cubic Cs2WSiN4 (F-43m) by r2SCAN → magnetic moment 0.00 μB/atom
Ca3(BO3)2 (R-3c) by r2SCAN0 → magnetic moment 0.00 μB/atom
delta′-Ti2N by PBEsol → magnetic moment 0.00 μB/atom
rhombohedral Al4C3 (R-3c) by r2SCAN → magnetic moment 0.00 μB/atom
orthorhombic CdBeSe2 (Pna21) by r2SCAN+rVV10 → magnetic moment 0.00 μB/atom
rhombohedral Ca6Zr7Tc(BO3)14 (R-3) by r2SCAN (remark: the magnetic order is undecided) → magnetic moment 0.04 μB/atom
orthorhombic SnO(SO4) (P212121) by HSE06 → magnetic moment 0.00 μB/atom
tetragonal Th2Bi (I4/mmm) by r2SCAN+rVV10 → magnetic moment 0.00 μB/atom
cubic In2GaO4 (Fd-3m) by r2SCAN → magnetic moment 0.00 μB/atom
cubic YMgPd2 (Fm-3m) by r2SCAN → magnetic moment 0.00 μB/atom
monoclinic Y2MgCd3As2Se4 (Cm) by r2SCAN+rVV10 → magnetic moment 0.00 μB/atom
cubic MoSeI (F-43m) by r2SCAN+rVV10 → magnetic moment 0.00 μB/atom
hexagonal CsTh6Al9Si7As2 (P-6m2) by r2SCAN → magnetic moment 0.00 μB/atom
orthorhombic TbCoGe2 (Cmcm) by r2SCAN (remark: 4f moments left out) → magnetic moment 0.00 μB/atom
hexagonal Gd5Pb3 (P63/mcm) by r2SCAN → magnetic moment 4.76 μB/atom
rhombohedral CoAl2VO6 (R3) by r2SCAN → magnetic moment 0.00 μB/atom
orthorhombic BaHfN2 (Pna21) by r2SCAN → magnetic moment 0.00 μB/atom
triclinic NaY8Mn7O24 (P-1) by r2SCAN+U → magnetic moment 0.65 μB/atom
Li2SrBr4 (Imma) by r2SCAN → magnetic moment 0.00 μB/atom
monoclinic PdGa5Al3O14 (Cm) by r2SCAN → magnetic moment 0.00 μB/atom
Sb2SiSe4 (P42/m) by r2SCAN+rVV10 → magnetic moment 0.00 μB/atom
cubic Sc6Rh16Si7 (Fm-3m) by r2SCAN → magnetic moment 0.00 μB/atom
Na2Ti5O10 (P2/m) by r2SCAN → magnetic moment 0.00 μB/atom
Ta28HgTe4Se4 (Cmcm) by r2SCAN+rVV10 → magnetic moment 0.00 μB/atom
monoclinic Rb2KHgInTeS3 (P21/c) by r2SCAN → magnetic moment 0.00 μB/atom
orthorhombic KSc3O5 (Pnma) by r2SCAN → magnetic moment 0.00 μB/atom
K6O(OH)4 (P63mc) by r2SCAN → magnetic moment 0.00 μB/atom
rhombohedral CaBePF (R-3m) by r2SCAN → magnetic moment 0.00 μB/atom
RbLiO (P4/nmm) by optB86b-vdW → magnetic moment 0.00 μB/atom
rhombohedral WBSe3 (R3m) by rev-vdW-DF2 → magnetic moment 0.00 μB/atom
monoclinic Sr5O2(AsO3)(AsO4) (P21) by HSE06 → magnetic moment 0.00 μB/atom
triclinic Ca10In2O13 (P-1) by r2SCANh → magnetic moment 0.00 μB/atom